[rVV10] K2YO6I [Fm-3m, #225], biaxially strained by +2% in the (001) plane: lowest Γ-point phonon frequency excluding acoustic modes (imaginary reported as negative) = 77.01 cm⁻¹
[DD-r2SCANH] Sn3NO4F3 [R3, #146]: calculated minimum direct band gap = 3.987 eV
[LDA] Sr2AgAl [P4/mmm, #123]: volume per atom = 27.6 Å³/atom
[PBEsol] Zn2STe [P3m1, #156], +1.5% [0001] uniaxial strain (remark: doubtful: the gap is so narrow that the bands may be crossed or inverted): calculated minimum direct band gap = 0.141 eV
[HSE06] CdLa3O [Pm-3m, #221], -1% [110] uniaxial strain (remark: doubtful): density of states within about 0.2 eV of the Fermi energy = 0.537 states/eV per atom
[PBEsol] Li2S (lithium sulfide) [Pnma, #62]: lowest Γ-point phonon frequency excluding acoustic modes (imaginary reported as negative) = 89.69 cm⁻¹, mean electronic dielectric constant ε∞ = 4.573, mean long-wavelength refractive index = 2.138
[PBEsol+SOC] In2Al2P3As [R3m, #160]: volume per atom = 23.4 Å³/atom
[PBEsol] PbSiO3 (lead metasilicate) [Pm-3m, #221], biaxially strained by -3% in the (001) plane: mean electronic dielectric constant ε∞ = 6.076, mean long-wavelength refractive index = 2.465, linear birefringence (e-ray index minus o-ray index) = -0.039 [experiment: unstrained PbSiO3 (alamosite, P2/c): size of the birefringence 0.021 (single crystal, at 589 nm); unstrained PbSiO3 (monoclinic): refractive index 1.961 (at 589 nm, single value)]
[r2SCAN] HfVTi2N4 [Cmmm, #65]: density of states within about 0.2 eV of the Fermi energy = 0.452 states/eV per atom
[LDA] NaGaSnO4 [I-4, #82] (remark: doubtful: it relaxed to a cell whose proportions differ from the given one's by over 8%; without LO-TO splitting): highest-frequency Γ mode without LO–TO splitting = 726 cm⁻¹
[HSE06] Cd3Zn4S7 [R3m, #160]: volume per atom = 22.2 Å³/atom
[optPBE-vdW] Ir2B [P6_3/mmc, #194]: density of states within about 0.2 eV of the Fermi energy = 0.697 states/eV per atom